Within PET-OMat-S (machine-learned potential), Sc2MnAuC (P4/mmm) (remark: not the ground state) is found to have a C44 of 60.33 GPa, a ν_H of 0.248, a polycrystalline longitudinal sound velocity of 5.297 km/s, a speed of sound (shear waves, polycrystal) of 3.065 km/s and a Debye temperature derived from elastic moduli of 405.9 K.
Ga3PAsSb (P3m1) was studied in PBEsol, where its min. optical phonon freq. at Γ (imag. as negative) equals 45.26 cm^-1.